Relaxed structures from a DFT study of Ga on Hf's site near the interface of amorphous HfO2 on amorphous InGaZn4O7

They can include metastable forms and reference structures, such as a clean host or a free molecule. Learned potentials proposed many of the starting structures, and made any amorphous part.

A periodic cell (Ga12Hf39In11O157Zn44, charge +2, net moment 1 μB), relaxed in HSE06:
263
Lattice="11 0 0 0 11 0 0 0 26.5684" pbc="T T T"
O 4.386 8.646 0.072
O 10.994 7.143 0.595
O 2.912 6.576 0.667
In 1.163 2.635 0.768
O 6.733 9.011 0.903
O 9.678 9.492 0.937
Zn 0.072 10.835 0.881
O 1.855 10.062 0.976
Zn 7.365 7.177 1.143
O 6.152 5.632 1.355
Zn 2.836 8.461 1.394
O 1.308 4.549 1.48
O 5.079 10.987 1.478
Zn 6.046 1.647 1.574
In 7.977 10.45 1.662
O 10.734 1.545 1.914
Zn 3.218 0.171 1.977
Zn 4.384 6.109 1.984
Zn 10.165 7.911 2.234
O 2.476 1.928 2.327
O 5.345 3.213 2.351
O 7.802 1.335 2.471
Zn 5.448 9.177 2.495
O 8.825 4.106 2.659
Zn 6.836 4.367 2.716
Ga 9.257 2.359 2.799
O 8.414 7.26 2.8
O 4.117 7.873 2.852
Zn 1.468 5.211 3.238
In 3.704 3.202 3.599
O 3.472 5.418 3.584
O 6.95 9.913 3.586
Zn 0.964 1.862 3.679
O 0.08 6.511 3.674
O 10.231 9.18 3.935
O 3.851 10.667 3.898
In 8.989 5.704 4.124
Zn 5.67 0.196 4.398
O 1.726 3.536 4.394
O 9.999 1.905 4.479
Zn 8.172 8.717 4.506
O 7.026 4.887 4.595
Ga 3.538 7.037 4.637
O 2.132 8.382 4.553
Zn 10.133 10.958 4.735
Ga 0.362 7.953 4.799
O 4.983 2.124 4.945
O 1.23 0.33 5.062
Ga 2.691 10.06 5.129
Zn 6.335 3.382 5.523
O 8.237 7.183 5.673
O 5.01 7.424 5.665
O 10.01 4.964 5.841
Zn 1.023 4.684 5.878
Zn 9.546 3.069 6.108
Zn 6.467 6.173 6.069
O 8.822 10.41 6.058
O 2.362 6.114 6.169
O 5.926 10.882 6.367
Ga 1.16 1.37 6.623
O 0.051 7.947 6.597
Zn 4.63 1.396 6.721
O 7.744 2.424 6.69
Zn 5.259 8.979 6.819
O 3.235 9.53 6.849
Ga 7.619 0.52 6.905
O 0.452 3.021 6.908
O 5.328 4.539 6.886
In 9.424 6.569 7.321
Zn 10.122 9.596 7.335
O 2.827 1.15 7.359
Zn 3.673 5.352 7.454
Zn 1.965 7.712 7.548
O 0.046 0.336 7.666
O 7.598 5.55 7.995
O 6.229 8.36 8.406
O 5.199 2.074 8.479
In 6.524 3.722 8.455
Ga 2.654 10.497 8.462
O 7.647 0.282 8.713
Zn 0.614 3.919 8.709
O 10.66 5.608 8.723
O 3.442 6.914 8.747
O 9.31 8.425 8.71
O 1.428 9.149 8.843
O 2.574 4.196 8.906
Zn 3.287 2.404 9.202
Ga 0.228 0.957 9.404
Zn 5.719 0.558 9.556
In 6.731 6.528 9.605
O 4.165 10.28 9.609
Zn 4.529 8.336 9.651
O 2.029 0.835 9.785
O 10.665 2.622 9.803
In 7.645 9.392 9.81
O 5.335 4.973 10.054
In 10.836 8.961 10.204
O 10.086 10.921 10.341
Zn 8.243 1.392 10.407
O 7.338 3.163 10.41
In 3.278 5.586 10.416
Ga 10.275 5.958 10.459
O 8.432 6.138 10.867
O 6.204 8.075 10.913
O 4.027 2.173 11.046
O 0.486 7.201 11.042
O 6.88 0.059 11.066
Zn 5.539 3.408 11.375
In 3.333 0.07 11.528
O 8.946 8.921 11.47
Zn 8.445 4.296 11.612
O 3.709 7.367 11.554
O 10.471 4.599 11.708
Zn 10.767 2.655 11.757
O 1.592 9.976 11.993
Zn 2 8.101 12.081
O 2.434 4.767 12.179
Zn 9.475 10.664 12.215
O 9.084 1.637 12.274
Zn 2.747 2.758 12.432
Zn 8.264 7.432 12.496
Ga 5.151 8.041 12.549
O 4.723 9.84 12.618
Zn 6.396 10.843 12.919
O 1.019 1.942 13.01
Zn 0.623 5.487 13.05
O 5.15 4.027 13.221
O 6.498 7.043 13.389
O 3.726 1.028 13.465
O 8.21 4.136 13.548
O 1.44 7.191 13.704
Zn 1.056 10.938 13.718
O 6.557 1.642 13.816
Ga 8.276 2.306 13.835
Zn 3.501 5.027 13.848
Zn 6.519 5.12 13.94
O 9.515 6.72 13.87
O 10.202 10.025 13.88
Zn 10.745 8.159 14.244
O 7.142 9.602 14.269
O 2.947 3.213 14.47
O 10.96 4.344 14.647
O 4.476 8.153 14.628
Zn 4.067 10.316 14.572
Hf 4.819 2.248 14.71
O 2.206 9.799 14.949
Hf 1.117 2.738 15.029
O 9.296 1.561 15.17
Hf 9.28 5.299 15.315
Hf 8.717 10.36 15.346
Hf 2.553 7.754 15.385
Hf 6.489 7.859 15.467
O 0.934 0.903 15.646
O 3.032 5.792 15.577
O 7.256 5.92 15.599
O 4.771 0.691 16.026
O 5.071 3.794 16.093
O 0.599 8.007 16.089
O 8.429 8.382 16.096
O 8.206 3.803 16.246
O 7.536 0.478 16.56
O 10.191 10.05 16.635
O 1.833 3.321 16.866
Hf 1.267 10.273 16.86
O 5.377 6.529 17.029
O 5.82 9.09 16.952
O 9.809 6.045 17.122
Hf 8.762 2.084 17.185
Hf 3.381 4.647 17.242
O 2.877 8.69 17.208
Hf 6.594 4.714 17.359
Hf 10.03 8.058 17.383
Hf 5.842 0.039 17.654
O 1.91 0.651 18.127
O 10.262 3.51 18.06
Hf 4.484 7.898 18.171
O 10.122 1.042 18.35
O 7.245 2.804 18.298
Hf 0.907 2.277 18.53
O 3.04 6.221 18.527
O 4.918 4.23 18.559
O 0.296 9.318 18.602
O 7.697 5.798 18.778
O 8.759 8.586 18.947
O 7.47 0.182 19.021
O 4.754 9.825 18.986
O 5.102 1.425 19.229
O 2.345 3.753 19.246
Hf 9.583 5.075 19.194
O 0.349 6.747 19.392
Hf 9.336 10.551 19.566
O 5.609 7.365 19.869
Hf 4.213 3.164 20.118
Hf 7.205 1.919 20.227
Hf 1.862 5.566 20.209
Hf 7.671 7.572 20.284
Hf 1.002 8.624 20.322
O 8.649 3.559 20.379
O 0.632 1.972 20.559
O 2.409 10.129 20.592
Hf 4.357 10.886 20.583
O 10.936 4.604 20.767
O 8.947 1.05 20.878
O 8.957 6.287 20.991
O 2.618 7.458 20.981
O 10.867 10.245 21.018
O 5.945 3.302 21.146
O 3.295 1.592 21.157
O 3.573 4.824 21.291
O 8.4 9.469 21.334
O 6.162 0.466 21.424
Hf 9.982 2.657 21.59
Hf 4.764 7.321 21.721
Hf 1.535 0.549 21.757
O 4.754 9.357 21.935
O 10.969 7.77 21.989
O 6.773 7.943 22.171
O 1.41 5.654 22.467
Hf 10.241 5.801 22.498
O 5.906 5.837 22.644
Hf 6.705 10 22.666
O 7.988 2.525 22.812
Hf 9.985 9.793 22.904
O 10.93 1.101 22.993
Hf 6.604 4.006 22.973
O 1.22 9.609 23.046
O 10.446 3.825 23.223
Hf 3.015 4.569 23.282
Hf 1.633 7.601 23.291
O 2.736 0.394 23.448
O 3.623 6.995 23.391
O 4.732 3.436 23.605
O 8.397 5.402 23.583
O 8.355 10.818 23.643
O 2.131 2.886 23.747
O 8.998 8.191 23.796
Hf 7.204 7.085 24.107
O 5.794 0.611 24.164
Hf 3.982 1.631 24.361
Ga 0.317 2.388 24.442
O 0.124 6.715 24.527
O 6.196 8.921 24.493
Hf 7.801 1.46 24.679
Zn 9.216 4.05 24.883
O 10.755 9.807 25.007
Hf 1.838 10.366 25.016
O 7.115 3.503 25.073
O 2.679 5.437 25.062
O 2.262 8.368 25.086
O 9.553 2.113 25.227
O 5.694 6.196 25.251
Hf 3.937 7.122 25.488
O 3.721 0.085 25.69
Hf 9.927 8.093 25.7
O 1.087 1.173 25.82
O 0.272 3.939 25.771
O 8.236 7.037 25.954
Hf 5.562 10.197 26.043
O 4.838 2.689 26.223
O 3.539 2.817 26.156
Zn 6.193 4.622 26.295
O 7.165 0.558 26.445
Hf 1.149 5.682 26.4

A periodic cell (Ga12Hf39In11O157Zn44, charge +1), relaxed in HSE06:
263
Lattice="11 0 0 0 11 0 0 0 26.5684" pbc="T T T"
O 4.381 8.645 0.09
O 2.943 6.525 0.637
O 10.95 7.084 0.586
In 1.452 2.606 0.739
O 6.744 8.998 0.903
O 9.705 9.514 0.926
Zn 0.108 10.877 0.915
Zn 7.328 7.134 1.121
O 1.85 10.039 1.165
O 6.134 5.581 1.305
Zn 2.836 8.427 1.398
Zn 5.945 1.709 1.492
O 1.347 4.536 1.511
O 5.105 10.976 1.495
In 7.974 10.483 1.618
O 10.838 1.61 1.91
Zn 4.396 6.073 1.984
Zn 3.249 0.119 2.063
Zn 10.161 7.925 2.211
O 7.816 1.398 2.355
O 2.567 1.903 2.412
O 5.376 3.227 2.457
Zn 5.481 9.168 2.495
Ga 9.302 2.374 2.721
O 8.862 4.128 2.652
Zn 6.884 4.376 2.68
O 8.408 7.255 2.784
O 4.149 7.852 2.85
Zn 1.473 5.205 3.255
O 3.477 5.427 3.61
O 6.989 9.94 3.576
Zn 0.971 1.881 3.659
In 3.726 3.215 3.664
O 0.089 6.519 3.676
O 10.234 9.18 3.934
O 3.907 10.626 3.949
In 9.015 5.704 4.112
Zn 5.714 0.206 4.404
O 9.986 1.907 4.448
O 1.736 3.537 4.428
Zn 8.184 8.689 4.446
O 7.053 4.893 4.588
Ga 3.568 7.055 4.62
O 2.149 8.38 4.568
Zn 10.132 10.968 4.71
Ga 0.372 7.961 4.795
O 5.006 2.109 4.987
O 1.246 0.33 5.066
Ga 2.703 10.058 5.149
Zn 6.358 3.385 5.499
O 8.253 7.192 5.665
O 5.024 7.425 5.675
O 10.023 4.965 5.844
Zn 1.033 4.687 5.899
Zn 9.557 3.064 6.073
Zn 6.487 6.172 6.053
O 8.858 10.446 6.076
O 2.365 6.114 6.204
O 5.956 10.873 6.384
Ga 1.176 1.365 6.624
O 0.06 7.951 6.595
Zn 4.65 1.374 6.744
O 7.756 2.436 6.707
Zn 5.283 8.982 6.82
Ga 7.641 0.529 6.92
O 0.449 3.006 6.914
O 5.349 4.54 6.882
O 3.249 9.527 6.869
In 9.438 6.57 7.313
Zn 10.132 9.596 7.33
O 2.841 1.151 7.377
Zn 3.697 5.351 7.454
Zn 1.982 7.7 7.549
O 0.099 0.309 7.687
O 7.619 5.55 7.996
In 6.558 3.71 8.436
O 6.25 8.359 8.411
O 5.219 2.071 8.493
Ga 2.66 10.489 8.473
O 7.665 0.284 8.729
Zn 0.621 3.912 8.707
O 10.669 5.604 8.723
O 9.326 8.425 8.713
O 3.472 6.906 8.76
O 2.583 4.187 8.909
O 1.46 9.121 8.867
Zn 3.302 2.397 9.203
Ga 0.245 0.949 9.416
Zn 5.732 0.557 9.574
In 6.738 6.52 9.603
O 4.18 10.275 9.618
Zn 4.546 8.333 9.653
O 2.045 0.824 9.804
O 10.675 2.614 9.804
In 7.657 9.385 9.814
O 5.349 4.963 10.052
In 10.852 8.955 10.209
Zn 8.255 1.386 10.416
O 7.354 3.157 10.407
In 3.293 5.576 10.417
O 10.104 10.914 10.355
Ga 10.279 5.951 10.458
O 8.438 6.134 10.87
O 6.206 8.065 10.915
O 4.042 2.164 11.048
O 6.893 0.049 11.079
O 0.487 7.191 11.051
Zn 5.552 3.402 11.365
In 3.342 0.056 11.534
O 8.953 8.912 11.474
Zn 8.447 4.291 11.615
O 3.717 7.343 11.579
O 10.472 4.591 11.706
Zn 10.768 2.649 11.758
O 1.599 9.957 11.992
Zn 2.007 8.083 12.089
O 2.43 4.751 12.168
Zn 9.48 10.653 12.226
O 9.09 1.626 12.285
Zn 2.748 2.745 12.424
Zn 8.275 7.425 12.504
Ga 5.161 8.03 12.56
O 4.737 9.829 12.622
Zn 6.411 10.831 12.933
O 1.024 1.925 12.996
Zn 0.618 5.482 13.054
O 5.154 4.019 13.211
O 6.512 7.037 13.397
O 3.729 1.012 13.463
O 8.21 4.126 13.547
O 1.444 7.179 13.712
Zn 1.065 10.915 13.717
O 6.565 1.635 13.821
Ga 8.286 2.298 13.85
Zn 3.501 5.012 13.829
Zn 6.52 5.111 13.942
O 9.527 6.705 13.871
O 10.207 10.007 13.888
Zn 10.752 8.144 14.269
O 7.162 9.595 14.28
O 2.942 3.198 14.462
O 10.956 4.327 14.64
O 4.492 8.15 14.637
Zn 4.077 10.301 14.578
Hf 4.821 2.239 14.704
O 2.215 9.774 14.938
Hf 1.109 2.714 15.018
O 9.315 1.557 15.18
Hf 9.284 5.29 15.323
Hf 2.566 7.74 15.392
Hf 8.735 10.339 15.368
Hf 6.502 7.851 15.488
O 0.954 0.872 15.622
O 3.042 5.775 15.552
O 7.263 5.909 15.597
O 4.776 0.687 16.023
O 5.068 3.785 16.076
O 0.617 7.981 16.105
O 8.45 8.366 16.112
O 8.203 3.791 16.237
O 7.548 0.469 16.563
O 10.221 10.026 16.645
O 1.812 3.299 16.848
Hf 1.289 10.265 16.868
O 5.392 6.552 17.017
O 5.834 9.096 16.965
O 9.816 6.035 17.123
Hf 8.757 2.083 17.196
Hf 3.364 4.622 17.215
O 2.887 8.706 17.2
Hf 6.591 4.712 17.358
Hf 10.066 8.042 17.423
Hf 5.846 0.046 17.662
O 1.909 0.664 18.119
O 10.255 3.506 18.058
Hf 4.485 7.904 18.173
O 10.122 1.036 18.349
O 7.238 2.81 18.296
Hf 0.893 2.278 18.545
O 4.902 4.239 18.537
O 3.022 6.21 18.46
O 0.325 9.328 18.628
O 7.688 5.786 18.756
O 8.764 8.605 18.944
O 7.47 0.201 19.027
O 4.731 9.847 18.974
O 5.099 1.439 19.218
O 2.33 3.766 19.21
Hf 9.567 5.079 19.192
O 0.319 6.769 19.368
Hf 9.336 10.561 19.584
O 5.621 7.394 19.852
Hf 4.191 3.176 20.102
Hf 7.2 1.935 20.245
Hf 1.849 5.592 20.164
Hf 7.662 7.616 20.296
O 8.649 3.567 20.367
Hf 1.022 8.659 20.36
O 0.618 1.988 20.576
O 2.4 10.171 20.619
Hf 4.348 10.921 20.574
O 10.925 4.62 20.763
O 2.668 7.462 20.842
O 8.946 1.066 20.882
O 8.948 6.312 20.965
O 10.858 10.265 21.047
O 3.273 1.619 21.13
O 5.924 3.334 21.114
O 3.51 4.798 21.283
O 8.361 9.477 21.313
O 6.153 0.501 21.435
Hf 9.966 2.678 21.609
Hf 4.723 7.358 21.703
Hf 1.539 0.59 21.806
O 4.771 9.396 21.89
O 10.967 7.798 22.013
O 6.752 7.941 22.178
O 1.403 5.716 22.421
Hf 10.218 5.83 22.484
O 5.796 5.852 22.632
Hf 6.678 10.005 22.664
O 7.956 2.556 22.767
Hf 6.537 4.031 22.949
Hf 9.972 9.8 22.927
O 10.904 1.114 23.024
O 1.261 9.604 23.048
O 10.407 3.876 23.236
Hf 2.92 4.515 23.255
O 3.612 7.274 23.391
Hf 1.579 7.588 23.398
O 2.752 0.434 23.479
O 8.316 5.434 23.512
O 4.67 3.449 23.579
O 8.331 10.846 23.613
O 2.05 2.849 23.679
O 8.944 8.204 23.79
Hf 7.152 7.09 24.12
O 5.763 0.641 24.204
Hf 3.957 1.706 24.487
Ga 0.265 2.385 24.51
O 0.031 6.676 24.521
O 6.15 8.929 24.492
Hf 7.745 1.469 24.661
Zn 9.048 4.052 24.771
O 2.575 5.602 24.905
O 10.715 9.772 24.944
O 7.048 3.499 25.002
Hf 1.834 10.374 24.99
O 9.49 2.197 25.235
O 5.638 6.159 25.242
O 2.142 8.367 25.21
Hf 3.932 7.166 25.464
O 3.683 0.043 25.722
Hf 9.899 8.079 25.697
O 1.016 1.083 25.85
O 0.473 3.853 25.78
O 8.202 7.039 25.936
O 3.391 2.887 26.114
Hf 5.541 10.21 26.052
O 4.817 2.69 26.31
Zn 5.892 4.462 26.255
O 7.184 0.517 26.401
Hf 1.163 5.646 26.422

A periodic cell (Ga12Hf39In11O157Zn44, charge -1), relaxed in HSE06:
263
Lattice="11 0 0 0 11 0 0 0 26.5684" pbc="T T T"
O 4.399 8.608 0.085
O 2.943 6.485 0.568
O 10.974 7.106 0.578
In 1.501 2.632 0.68
O 6.768 8.909 0.932
O 9.748 9.498 0.946
Zn 0.111 10.902 0.88
Zn 7.356 7.062 1.101
O 1.847 10.057 1.233
O 6.148 5.533 1.302
Zn 2.791 8.415 1.251
Zn 6.004 1.758 1.393
O 1.258 4.543 1.453
O 5.214 10.973 1.536
In 7.988 10.445 1.595
O 10.859 1.636 1.902
Zn 4.373 6.027 1.879
Zn 3.317 0.119 2.005
Zn 10.192 7.905 2.206
O 7.829 1.388 2.291
O 2.585 1.892 2.389
O 5.329 3.214 2.444
Zn 5.51 9.152 2.465
Ga 9.309 2.353 2.695
O 8.837 4.1 2.666
Zn 6.853 4.335 2.689
O 8.438 7.22 2.788
O 4.167 7.84 2.755
Zn 1.468 5.178 3.208
Zn 0.98 1.848 3.616
O 3.456 5.449 3.592
O 7.03 9.918 3.58
In 3.71 3.196 3.66
O 0.098 6.48 3.697
O 3.932 10.581 3.926
O 10.259 9.138 3.956
In 9.007 5.667 4.11
Zn 5.733 0.205 4.345
O 9.971 1.864 4.435
O 1.718 3.521 4.408
Ga 3.674 7.136 4.445
Zn 8.199 8.627 4.409
O 7.029 4.861 4.595
O 2.183 8.331 4.625
Zn 10.135 10.931 4.704
Ga 0.396 7.914 4.813
O 4.986 2.085 4.993
O 1.265 0.312 5.066
Ga 2.725 10.046 5.138
Zn 6.327 3.361 5.513
O 5.028 7.421 5.635
O 8.226 7.159 5.673
O 9.977 4.917 5.845
Zn 0.983 4.624 5.903
Zn 9.534 3.012 6.053
Zn 6.469 6.144 6.05
O 8.903 10.449 6.118
O 5.995 10.863 6.341
O 2.223 5.992 6.435
Ga 1.174 1.331 6.63
O 0.015 7.905 6.598
Zn 4.64 1.297 6.737
O 7.741 2.414 6.72
Zn 5.325 8.993 6.755
O 3.343 9.616 6.848
Ga 7.654 0.506 6.934
O 0.405 2.949 6.922
O 5.347 4.537 6.905
In 9.422 6.531 7.315
O 2.832 1.179 7.413
Zn 10.142 9.556 7.364
Zn 3.662 5.26 7.503
O 0.158 0.24 7.72
Zn 1.847 7.497 7.675
O 7.632 5.499 8.02
O 6.31 8.329 8.346
In 6.564 3.656 8.439
O 5.237 2.015 8.477
Ga 2.655 10.439 8.452
O 7.674 0.245 8.743
Zn 0.64 3.881 8.711
O 10.686 5.58 8.723
O 9.364 8.389 8.761
O 1.478 9.038 8.842
O 2.599 4.122 8.949
O 3.493 6.861 8.88
Zn 3.313 2.329 9.207
Ga 0.256 0.91 9.442
Zn 4.614 8.335 9.485
Zn 5.733 0.529 9.606
In 6.734 6.458 9.616
O 4.188 10.236 9.594
O 2.05 0.735 9.829
O 10.704 2.579 9.814
In 7.681 9.337 9.814
O 5.368 4.883 10.053
In 10.922 8.945 10.286
Zn 8.26 1.327 10.45
O 7.365 3.096 10.405
O 10.114 10.881 10.395
In 3.323 5.491 10.483
Ga 10.274 5.918 10.458
O 8.431 6.111 10.876
O 6.087 8.001 10.856
O 4.072 2.075 11.04
O 0.505 7.132 11.061
O 6.894 10.984 11.095
Zn 5.57 3.325 11.382
O 8.938 8.879 11.495
In 3.337 10.968 11.537
Zn 8.428 4.253 11.617
O 10.431 4.545 11.697
Zn 10.761 2.611 11.779
O 1.591 9.811 11.933
O 3.715 6.977 11.997
O 2.322 4.605 12.113
Zn 2.041 7.957 12.159
O 9.079 1.582 12.316
Zn 9.443 10.609 12.28
Zn 2.742 2.651 12.412
Zn 8.314 7.389 12.54
Ga 5.17 7.961 12.584
O 4.737 9.753 12.589
O 1.015 1.814 12.975
Zn 6.397 10.792 12.966
Zn 0.551 5.443 13.078
O 5.132 4.009 13.18
O 6.561 7.046 13.411
O 3.729 0.938 13.457
O 8.166 4.087 13.532
Zn 3.452 5.04 13.704
Zn 1.058 10.847 13.709
O 6.541 1.624 13.809
O 1.409 7.111 13.773
Ga 8.274 2.264 13.894
Zn 6.482 5.102 13.944
O 9.57 6.646 13.854
O 10.215 9.952 13.922
O 7.2 9.614 14.318
O 2.926 3.167 14.41
Zn 10.754 8.094 14.37
O 10.916 4.239 14.612
Zn 4.088 10.266 14.614
Hf 4.798 2.233 14.703
O 4.543 8.196 14.703
O 2.206 9.715 14.885
Hf 1.106 2.658 15.008
O 9.332 1.526 15.205
Hf 9.257 5.236 15.307
Hf 2.605 7.716 15.414
O 3.074 5.748 15.483
Hf 6.537 7.858 15.547
Hf 8.783 10.294 15.451
O 0.987 0.817 15.609
O 7.251 5.888 15.584
O 4.78 0.686 16.032
O 5.042 3.763 16.051
O 8.499 8.331 16.133
O 8.166 3.735 16.194
O 0.676 7.94 16.166
O 7.571 0.448 16.599
O 10.287 9.968 16.727
O 1.805 3.279 16.811
Hf 1.34 10.245 16.896
O 9.8 6.008 17.046
O 5.402 6.607 17.007
O 5.899 9.123 17.037
Hf 8.741 2.086 17.243
Hf 3.336 4.634 17.182
O 2.957 8.774 17.159
Hf 6.588 4.714 17.355
Hf 10.18 7.968 17.541
Hf 5.852 0.089 17.703
O 10.244 3.495 18.038
O 1.914 0.689 18.118
Hf 4.506 7.947 18.196
O 7.242 2.862 18.325
O 10.139 1.034 18.355
O 2.996 6.266 18.38
O 4.877 4.305 18.491
Hf 0.887 2.297 18.561
O 7.691 5.779 18.662
O 0.511 9.251 18.693
O 8.806 8.695 18.943
O 4.698 9.923 18.996
O 7.457 0.297 19.071
Hf 9.563 5.121 19.139
O 0.176 6.645 19.149
O 5.085 1.522 19.22
O 2.304 3.851 19.151
Hf 9.312 10.635 19.637
O 5.647 7.474 19.859
Hf 4.177 3.282 20.093
Hf 1.792 5.684 20.107
Hf 7.674 7.775 20.339
Hf 7.189 2.037 20.35
O 8.652 3.654 20.39
Hf 1.131 8.934 20.523
Hf 4.368 0.054 20.593
O 0.628 2.067 20.585
O 2.687 7.559 20.724
O 2.413 10.432 20.717
O 10.924 4.684 20.752
O 8.977 6.437 20.84
O 8.954 1.165 20.893
O 5.902 3.518 21.055
O 10.836 10.407 21.09
O 3.326 1.776 21.183
O 3.396 4.816 21.282
O 8.347 9.571 21.316
O 6.147 0.594 21.471
Hf 9.972 2.776 21.606
Hf 4.701 7.483 21.712
O 4.765 9.511 21.882
Hf 1.612 0.858 21.994
O 10.978 7.924 22.032
O 6.74 8.028 22.192
O 1.38 5.841 22.382
Hf 10.167 5.921 22.41
O 5.651 5.958 22.635
O 7.757 2.572 22.677
Hf 6.635 10.104 22.753
Hf 6.525 4.173 22.927
O 1.418 9.715 23.041
Hf 9.93 10 22.973
O 10.809 1.1 23.057
O 10.19 4.012 23.191
Hf 2.772 4.432 23.208
O 1.597 2.911 23.254
O 8.237 5.648 23.261
O 3.57 7.511 23.381
Hf 1.531 7.655 23.465
O 8.291 0.005 23.592
O 4.629 3.48 23.598
O 2.794 0.716 23.679
O 8.862 8.383 23.867
Hf 7.154 7.13 24.129
O 5.777 0.483 24.227
Ga 0.161 2.332 24.54
O 10.958 6.733 24.526
O 6.046 8.873 24.501
Hf 7.583 1.605 24.757
O 2.486 5.709 24.766
Hf 4.147 1.856 24.86
O 7.306 3.819 24.88
Zn 9.229 4.164 24.923
O 10.77 9.794 24.906
Hf 1.914 10.451 25.013
O 9.411 2.148 25.22
O 5.635 6.139 25.256
O 2.111 8.418 25.291
Hf 3.953 7.177 25.388
O 0.195 3.978 25.682
Hf 9.886 8.143 25.691
O 3.717 0.067 25.885
O 0.914 1.066 25.876
O 2.979 3.037 25.87
O 8.245 6.984 25.925
O 5.745 2.373 26.113
Hf 5.6 10.163 26.062
Zn 6.008 4.401 26.228
O 7.388 0.22 26.288
Hf 1.119 5.665 26.351
